[Pb(C2HO4)(H2O)2]⁺(aq), seesaw, singlet, ligand bound by 2 carboxyl O, protonated at carboxyl O; ligand, in any protonation state: oxalate by B3LYP-D4/C-PCM with 12 explicit outer waters -> mean lead–carboxyl oxygen bond length 2.530 Å, average Pb–OH₂ bond length 2.451 Å, number of hydrogen bonds donated to outer-sphere water molecules 5, number of solute–outer water hydrogen bonds with the solute as acceptor 5